Calculated properties

r2SCAN+rVV10 with HSE06 band edges run on ordered GeSe0.75S0.25 (space group P-1), Pt atom occupying a Ge lattice site, an ordered alloy, on the 2i site with 1 S + 2 Se neighbours at a mean 2.53 Å (remark: such peaks were too low in GaN) finished: vertical emission energy for radiative hole capture by the -1 state = 0.37 eV
r2SCAN+rVV10 with HSE06 band edges run on As2Se3 (arsenic triselenide) (space group C2/m), Co interstitial (remark: a lower state may be missing; a charge may not be stable; such peaks were too low in GaN; this method missed its lab check on levels) finished: vertical emission energy for radiative hole capture by the 0 state = 0.39 eV
r2SCAN with HSE06 band edges run on ordered Ga0.125Al0.875N (space group Cm), Ce atom occupying a Ga lattice site, an ordered alloy (remark: such peaks were too low in GaN; not checked against measurements) finished: vertical emission energy for radiative hole capture by the 0 state = 2.37 eV
r2SCAN with HSE06 band edges + a polaron self-interaction correction run on ordered Mg0.25Zn0.75Se (space group P-43m), K atom occupying a Mg lattice site, an ordered alloy (remark: such peaks were too low in GaN; this method missed its lab check on levels) finished: free-to-bound emission peak (radiative electron capture, initial q = 0) = 1.41 eV
r2SCAN with HSE06 band edges run on ordered In0.25Al0.75P (space group P-43m), Co atom occupying an Al lattice site, an ordered alloy (remark: such peaks were too low in GaN; this method missed its lab check on levels) finished: free-to-bound emission peak (radiative electron capture, initial q = 0) = 1.37 eV
r2SCAN with HSE06 band edges run on orthorhombic YF3 (space group Pnma), interstitial P (remark: a lower state may be missing; an unsure finite-size correction; such peaks were too low in GaN) finished: vertical emission energy for radiative hole capture by the +2 state = 1.70 eV
r2SCAN with HSE06 band edges run on Aurivillius-phase strontium bismuth tantalate (space group Cmc2_1), As atom occupying an O lattice site, on the 8b site with 1 Ta neighbours at a mean 1.89 Å (remark: such peaks were too low in GaN; this method missed its lab check on levels) finished: vertical emission energy for radiative hole capture by the -1 state = 1.58 eV
r2SCAN with HSE06 band edges run on rhombohedral lanthanum aluminate, Ti atom occupying an Al lattice site (remark: such peaks were too low in GaN; this method missed its lab check on levels) finished: vertical emission energy for radiative hole capture by the 0 state = 3.28 eV